Simulation summary

We ran GGA-PBEsol on Sr₂SnO₄ in Cmce (under biaxial strain of -3% in the (100) plane) (remark: without LO-TO splitting) and found that its highest zone-center phonon frequency is 758 cm-1.
We ran HSE on PtCu in Pm-3m (remark: without LO-TO splitting) and found that its highest zone-center phonon frequency is 213 cm-1.